LaTh2Ir3Cd3 in Amm2 by optB88-vdW (remark: doubtful: it includes the strain energy of another functional's geometry) => energy of mixing from ThIrCd and LaIrCd in the P-62m structure -10.82 meV/atom